Within HSE06 hybrid DFT, arsenic on the niobium site in scheelite lanthanum orthoniobate (1 out of 10) is found to have a substitution energy of 4.76 eV.

Within HISS+SOC, the (100) surface of BiF3 (space group Cmcm) (9.5 Å film) is found to have a calculated band gap of 5.92 eV.

tetragonal Ag3Al5 (space group P4/mmm) was studied in r2SCAN meta-GGA, where its average DOS within approximately ±0.2 eV of the Fermi level equals 0.317 states/eV per atom.

Within DFT (PBEsol), tetragonal InGa2Sn (101) (space group P4/nmm) (12.3 Å thick) is found to have a mean NN distance of 2.908 Å, a slab thickness d between the centres of the outermost atoms of 11.50 Å and a shortest interatomic distance of 2.815 Å.

Within vdW-DF3-opt1, a (001)-oriented film of Cu3Sn (~10 Å thick) is found to have a work function of 4.54 eV.

The (100) surface of LaSnO (space group P4/nmm) (8.1 Å film) was studied in HSEsol, where its average DOS within approximately ±0.2 eV of the Fermi level equals 0.188 states/eV per atom.

Aluminum on the tin site (site 2 of 3) in triclinic Sn3SbBi3 (space group P-1) (16.7% Al doping) was studied in HSE06 hybrid DFT, where its average DOS within approximately ±0.4 eV of the Fermi level equals 0.431 states/eV per atom.

Within r2SCAN meta-GGA, selenium on the nitrogen site in δ′-dititanium nitride (1 out of 10) is found to have an average DOS within approximately ±0.4 eV of the Fermi level of 0.513 states/eV per atom.

tetragonal Sc5IrNi4 (110) (space group P4/mmm) (6.6 Å thick) was studied in vdW-DF2, where its work function equals 3.98 eV.

Within r2SCAN meta-GGA, tetragonal Pd8CuAuIn6 (space group I4/mmm) is found to have an average DOS within approximately ±0.4 eV of the Fermi level of 0.330 states/eV per atom and a ΔE_mix vs. P4/mmm Pd4CuIn3 and P4/mmm Pd4AuIn3 of 7.668 meV per atom.

A sheet of TaW2S4Se2 (space group Cm) (2 layers) was studied in HISS, where its calculated band gap equals 0.00 eV.

Within SOGGA, Zr3GaC2 (space group P63/mmc) is found to have an average DOS within approximately ±0.4 eV of the Fermi level of 0.297 states/eV per atom.

Gallium on the silicon site in monoclinic Ge5Si (space group P2/m) (1 out of 8) was studied in DFT-LDA, where its calculated ε(lowest unoccupied) − ε(highest occupied) equals 0.000 eV.

Within DFT (PBEsol), orthorhombic Fe2Co3Si3 (space group Amm2) is found to have an average DOS within approximately ±0.4 eV of the Fermi level of 0.886 states/eV per atom, a spin polarization near the Fermi level of -25.05 %, a largest atomic spin magnetic moment of 1.362 μ_B, a MAE per atom (> 0 for easy axis) of 0.009 meV per atom, a K_u of 0.137 MJ/m³ and an element-resolved orbital moment for the most magnetic element of 0.025 μ_B.

Within DFT-LDA, platinum on the rhodium site in tetragonal HfRh2Ga (space group I4/mmm) (1 out of 16) (remark: doubtful: it includes the strain energy of another functional's geometry) is found to have a substitution energy of 0.00 eV.

Within r2SCAN meta-GGA, sulfur on the oxygen site in tetragonal AuO (space group I4_1/a) (1 out of 16) is found to have a unit-cell edge length a of 6.870 Å, a length of lattice vector c of 9.906 Å, a ⟨d_NN⟩ (dopant site, 3-fold coordination) of 2.271 Å and a relative change in mean atomic volume of 2.292 %.

monoclinic LaAlNb2O8 (space group P2) was studied in HSE12 (remark: doubtful), where its m_e* equals 3.71 mₑ.

A 2D sheet of HfPt2S3Se3 was studied in r2SCAN meta-GGA (remark: doubtful), where its VBM depth below vacuum equals 5.85 eV.

A neutral C interstitial in Ti5Si3 (space group I4/mcm) (32-atom cell) was studied in HSE06 hybrid DFT, where its average DOS within approximately ±0.4 eV of the Fermi level equals 0.667 states/eV per atom.

Germanium on the phosphorus site (next to 4 Al) in trigonal In3Al3P2As4 (space group P3m1) (1 out of 6) was studied in HSE06 hybrid DFT (remark: doubtful), where its total spin magnetic moment of the cell equals 0.000 μ_B and its largest atomic spin magnetic moment equals 0.046 μ_B.

A (0001)-oriented film of VSn2 (around 7 angstroms thick, outermost tin swapped out for germanium) was studied in DFT (PBEsol), where its magnetic moment per atom equals 0.64 μB/atom.

Within r²SCAN+SOC, aluminum on the gallium site in hexagonal BaPd3Ga2 (space group P6/mmm) (1 out of 12) (remark: doubtful: it includes the strain energy of another functional's geometry) is found to have a substitution energy of -0.10 eV.

Within DFT (PBEsol), tetragonal Ni6SnTeSe (space group I4mm) (remark: without LO-TO splitting) is found to have a maximum zone-center phonon frequency (no LO-TO splitting) of 285 cm-1.

Within HSE06 hybrid DFT, a neutral germanium-on-silicon antisite defect (site 2 of 3) in monoclinic Co2Ni2Si3Ge5 (space group Cm) (36-site supercell) is found to have an average DOS within approximately ±0.4 eV of the Fermi level of 0.193 states/eV per atom.

Manganese on the gold site in hexagonal NbAu2 (space group P6/mmm) (1 out of 18) was studied in r²SCAN+rVV10 (remark: doubtful), where its substitution energy equals 0.12 eV.

tetragonal PdNi2Si2 (space group P4/mbm) was studied in HSE06 hybrid DFT, where its heat of formation equals -0.63 eV/atom.

Within DFT (PBEsol), a neutral magnesium-on-gallium antisite defect in hexagonal MgPdGa (space group P-6m2) (36-site supercell) is found to have an average DOS within approximately ±0.4 eV of the Fermi level of 0.314 states/eV per atom.

Within r2SCAN meta-GGA, carbon on the silicon site in HP-clinoenstatite magnesium metasilicate (1 out of 8) is found to have a substitution energy of 6.36 eV.

A neutral antimony monovacancy (8-fold site) in tetragonal KMg4Sb3 (space group P4/mmm) (32 atoms per supercell, pure elements as reference) was studied in DFT-LDA (remark: doubtful: it includes the strain energy of another functional's geometry), where its E_form equals 2.73 eV.

Within r2SCAN meta-GGA, a (101) film of Sr2YCu3O6 (about 11 Å thick (on the ordered crystal's own axes)) is found to have an average DOS within approximately ±0.2 eV of the Fermi level of 0.257 states/eV per atom.

Within PET-OMat-S (machine-learned potential), a neutral palladium-on-lanthanum antisite defect in trigonal LaPdIn (space group P31m) (27 atoms per supercell, pure elements as reference) is found to have an E_form of 1.80 eV.

Within r2SCAN meta-GGA, triclinic K2AuI2Br3 (space group P1) (remark: doubtful) is found to have a m_e* of 0.21 mₑ.